First-principles data

monoclinic Si<sub>8</sub>GeCSn<sub>6</sub> in Cm by RPBE (remark: doubtful: it includes the strain energy of another functional's geometry) → ΔH<sub>f</sub> 0.31 eV per atom